{"formula": "O vacancy with added F near the amorphous La₂O₃/amorphous SiO₂ interface", "case": "d_int = 6.1 Å (in a-La₂O₃, from interface #1)", "xc": "HISS", "remark": "one site in one model; a nearby site is lower; a lower state of another sort isn't counted; a lower structure may be missing; includes a wider rearrangement of the stack; not checked against measurements", "binding energy (positive if bound) relative to a free F atom (charge +2 before and after) [eV]": 4.62, "binding energy (positive if bound) relative to a free F atom (Fermi level at mid-gap of amorphous La2O3) [eV]": 6.05}
{"formula": "O vacancy with added F near the amorphous Al₂O₃/amorphous SiO₂ interface", "case": "d_int = 2.1 Å (in a-Al₂O₃, from interface #1)", "xc": "HSE06", "remark": "one site in one model; not checked against measurements", "binding energy (positive if bound) relative to a free F atom (charge +1 before and after) [eV]": 7.10, "binding energy (positive if bound) relative to a free F atom (charge 0 before and after) [eV]": 5.43}